First-principles data

Calculations on the decomposition of surface-bound RuO3 to surface-bound RuO2 and O on Ru(0001) with 5.9 coadsorbed I atoms per nm² (1.02 nm² cell) with harmonic transition-state theory on r2SCAN+rVV10//rev-vdW-DF2 (remark: the same calculation in rev-vdW-DF2 missed its lab check on clean surfaces' barriers; the saddle has no imaginary mode on a rigid slab; any barrier to entering the layer is left out) yield a log10 of the reactive sticking probability at 300 °C, assuming no blocking by the layer of 0.0.

Calculations on the reaction Rh(cod)(Cp)* → Rh(cyclo[CH2CH2CHCHCH2CHCHCH])(Cp)* + H* on Rh(111) precovered with 10.2 H per nm² (1.57 nm² cell, cod: 1,5-cyclooctadiene) with harmonic transition-state theory on r2SCAN+rVV10//rev-vdW-DF2 (remark: the same calculation in rev-vdW-DF2 missed its lab check on clean surfaces' barriers; any barrier to entering the layer is left out; the slab's lower magnetic state isn't used; may be too fast, as any rise to the separated fragments isn't counted) yield a log10 of the reactive sticking probability at 300 °C, assuming no blocking by the layer of 0.0.

With harmonic transition-state theory on rev-vdW-DF2, we obtain for N2H4* → NH2NH* + H* on Mo(110) precovered with 2.7 CH2CHCH2/nm² (1.12 nm² cell) (remark: this method missed its lab check on clean surfaces' barriers; any barrier to entering the layer is left out) a log10 of the reactive sticking probability at 300 °C, assuming no blocking by the layer of 0.0.

With harmonic transition-state theory on RPBE//rev-vdW-DF2, we obtain for the reaction AlH3(N(CH3)3)* → AlH3* + N(CH3)3* on Al/Sc-terminated Al3Sc(111) precovered with 10.3 Sc per nm² (1.16 nm² cell) (remark: may be too fast, as any rise to the separated fragments isn't counted; further bonds break past the saddle) a log10 of the reactive sticking probability at 300 °C of 0.0.

With harmonic transition-state theory on optB88-vdW//rev-vdW-DF2, we obtain for dissociation of adsorbed N2 into 2 adsorbed N atoms on Ir(211) at a F precoverage of 11.0 nm⁻² (1.09 nm² cell) (remark: the same calculation in rev-vdW-DF2 missed its lab check on clean surfaces' barriers; the barrier may be too high, as the path starts above the reactants' lowest state; the layer rearranges into a higher form than its reference, and a lower one may exist) a log10 of the reactive sticking probability at 300 °C, assuming no blocking by the layer of -22.9.

With harmonic transition-state theory on rev-vdW-DF2, we obtain for the reaction Cu(acac)2* → Cu(CH3C(O)CHC(CH2)O)(acac)* + H* on Al-terminated θ-CuAl2(001) precovered with 2.7 CH3CH(CH2)CH3 per nm² (1.83 nm² cell, acac: acetylacetonate) (remark: this method missed its lab check on clean surfaces' barriers; the surface itself rearranges; the search may have missed a lower arrangement of the layer; may be too fast, as any rise to the separated fragments isn't counted) a log10 of the reactive sticking probability at 300 °C, assuming no blocking by the layer of 0.0.

Calculations on the reaction AlCpI2* → AlI2* + (Cp)* on Al/Co-terminated CoAl(110) with harmonic transition-state theory on RPBE//rev-vdW-DF2 (remark: the barrier may be far too high, as the path may not begin at the reactant's lowest pose; only an estimate, as no saddle converged) yield a log10 of the reactive sticking probability at 300 °C of 0.0.

Calculations on SiF3I* dissociation to SiF3* + I* over the hexagonal MoSi2(10-11) surface with Si termination with harmonic transition-state theory on RPBE//rev-vdW-DF2 yield a log10 of the reactive sticking probability at 300 °C of -10.9.

With harmonic transition-state theory on rev-vdW-DF2, we obtain for the reaction Ni(CO)4* → Ni(CO)3* + CO* on Al/Ni-terminated NiAl(110) precovered with 4.3 CO per nm² (0.94 nm² cell) (remark: this method missed its lab check on clean surfaces' barriers; any barrier to entering the layer is left out; may be too fast, as any rise to the separated fragments isn't counted) a log10 of the reactive sticking probability at 300 °C, assuming no blocking by the layer of -2.3.

With harmonic transition-state theory on r2SCAN+rVV10//rev-vdW-DF2, we obtain for the reaction Ti(CH3CH(CH3)O)4* → Ti(CH3CH(CH3)O)3* + CH3CH(CH3)O* on Si-terminated C54-TiSi2(111) precovered with 17.6 Ti per nm² (1.82 nm² cell) (remark: the same calculation in rev-vdW-DF2 missed its lab check on clean surfaces' barriers; may include the slab's own magnetism; only an estimate, as no saddle converged; may be too fast, as any rise to the separated fragments isn't counted) a log10 of the reactive sticking probability at 300 °C of 0.0.

Calculations on breakdown of AlH(CH3)2 already adsorbed on Al/Ir-terminated IrAl(110) into AlH(CH3)* and CH3* with harmonic transition-state theory on rev-vdW-DF2 (remark: this method missed its lab check on barriers; it probably has a faster way to split) yield a log10 of the reactive sticking probability at 300 °C of 0.0.